Computed values

At the GGA-PBE level, GeSi2C2Sn (space group P3m1) (remark: without LO-TO splitting) shows a highest phonon wavenumber at q = 0 (without LO–TO splitting) of 758 1/cm.

According to LDA, a sheet of WMoS2Te2 (space group Cm) (2 layers) has an EA of 4.13 eV.

According to PBE+D4, a neutral In vacancy (site 2 of 3) in GaInAsSb (space group Pm) (24-atom cell) has a computed ε(lowest unoccupied) − ε(highest occupied) of 0.000 eV.

According to GGA-PBE, a neutral Ba vacancy in SnBaO₃ (space group Cmmm) (under -1.2% of biaxial strain in the (110) plane, 30-atom cell) has a mean outward relaxation of the nearest neighbours around the defect of 0.108 angstrom and a largest host-atom relaxation distance of 0.132 angstrom.

At the LDA level, Ga on the Si site (site 1 of 5) in GeSi₉ (space group Cm) (1 in 27) (remark: doubtful: it includes the strain energy of another functional's geometry) shows a substitution energy of 0.58 eV.

According to GGA-PBE, the (1 1 0) surface of CoMoSi (space group F-43m) (5.9 Å film) has a γ_surf of 2.00 J/m^2.

According to r²SCAN+D3(BJ), the (0 0 1) surface of Al (space group Fm-3m) (4.0 Å film) (remark: doubtful: the result may have an error that comes from the set-up or the analysis) has a workfunction of 4.37 eV. As measured, it has a work function of 4.41 eV (fcc, (001) face).

At the GGA-PBEsol level, the (0 0 1) surface of face-centered cubic Li (10.8 Å film) shows a computed band gap of 0.00 eV. In the lab, bulk Li (bcc, Im-3m) shows a band gap of 0 eV (a metal, no gap).

According to B3LYP, NaLiH2 (space group P4/mmm) has a computed band gap of 5.49 eV.

According to PBE0@PBE, hexagonal CdS has a computed band gap of 2.69 eV. Experimentally, it has a band gap of 2.5 eV (298 K).

According to LDA, the (11-20) surface of AlInN₂ (space group R3m) (6.6 Å film) has an EA of 4.43 eV.

According to GGA-PBEsol, a neutral N vacancy (next to 3 Si) in Ge₃Si₃N₈ (space group P-6) (28-atom cell) has a total spin moment per cell of 0.993 Bohr magnetons and a max. atomic spin moment ms of 0.095 Bohr magnetons.

At the BLYP level, the (10-11) surface of Bi-I (15.1 Å film) shows a workfunction of 4.08 eV. In experiments on Bi (rhombohedral, R-3m), the work function is 4.2 eV.

At the GGA-PBEsol level, Al₃GaTi₂Zr₂ (space group P2/m) shows an electronic density of states near the Fermi level (within about 0.4 eV) of 0.803 states/eV per atom.

According to r²SCAN, the (0001) surface of Sr₄Ba (space group R-3m) (17.2 Å film) has a workfunction of 2.57 eV.

At the GGA-PBEsol level, the (1 0 1) surface of AuPt (space group P4/mmm) (6.4 Å film) shows an electronic density of states near the Fermi level (within about 0.2 eV) of 1.064 states/eV per atom.

At the LDA (VWN) level, the (1 1 0) surface of AgTi₂ (space group I4/mmm) (16.1 Å film) shows an electronic density of states near the Fermi level (within about 0.2 eV) of 1.201 states/eV per atom.

At the GGA-PBE level, the (110) surface of SnGe (space group F-43m) (4.3 Å film, hydrogen-capped) shows an ionization energy of 4.95 eV.

According to PBE+D3(BJ), the (1 0 0) surface of CrB-type SrSi (4.8 Å film) has a γ_surf of 1.04 J/m^2.

At the GGA-PBE level, the (0 0 1) surface of Al₄Ni₃ (space group C2/m) (9.1 Å film) shows an electronic density of states near the Fermi level (within about 0.2 eV) of 0.569 states/eV per atom.

At the HSE03 level, a (110) surface slab of InAs (about 9 Å thick, with Sb for the outermost As) shows an ionization energy of 4.72 eV.

According to GGA-PBEsol, a neutral Si vacancy in ZnSiO₃ (space group C2/m) (30-atom cell) has a total spin moment per cell of 3.999 Bohr magnetons and a max. atomic spin moment ms of 0.821 Bohr magnetons.

According to r²SCAN, the (11-20) surface of TiTl₂F₆ (space group P-3m1) (8.8 Å film) (remark: doubtful: it includes the strain energy of another functional's geometry) has a γ_surf of 0.23 J/m^2.

According to GGA-PBEsol, Hf on the Zr site (3-fold site) in WZrN₂ (space group P3) (1 in 9) has a lattice parameter a of 5.210 angstrom, a lattice parameter c of 5.839 angstrom, a ⟨d⟩ from the doped site to its 3 NNs of 2.093 angstrom and a relative change in volume per atom of -0.122 %.

At the HSE06@PBE level, HgAlInSe4 (space group C2) shows a computed band gap of 1.76 eV.

At the r²SCAN level, a neutral Sn-on-Bi antisite (site 2 of 4) in a sheet of SnGeBi4Se4Te4 (28-atom cell, from the pure elements) (remark: doubtful: it includes the strain energy of another functional's geometry) shows a formation energy of -0.07 eV.

According to GGA-PBEsol, Bi₄Ag₄Se₇S (space group R3m) has a mixing energy relative to AgBiSe₂ and AgBiS₂ in the R-3m structure of 2.558 meV atom⁻¹.

According to r²SCAN, In on the Ni site in double perovskite MoNiSr₂O₆ (space group I4/m) (1 in 4) has a total spin moment per cell of 5 Bohr magnetons and a max. atomic spin moment ms of 1.632 Bohr magnetons.

At the HSE06@PBE level, the (11-20) surface of 2H-AlP (7.7 Å film) shows an ionization energy of 6.34 eV.

At the GGA-PBEsol level, the (11-20) surface of PbSiGe₂ (space group R3m) (6.3 Å film) shows a workfunction of 4.69 eV.

At the GGA-PBEsol level, AlGaSeS₂ (space group Cm) shows an atomic volume of 19.8 Å³/atom.

At the SevenNet-0 (machine-learned potential) level, InScN₂ (space group P4/mmm) shows an atomic volume of 12.3 Å³/atom.